Simulation summary

crystal  symmetry  case  method  energy of formation [eV/atom]
rhombohedral Y6Ni3Zn  R-3  without spin polarization  r2SCAN+rVV10  -0.2
tetragonal Cs2CoPdF6  P4/mmm  -  r2SCAN+U  -2.4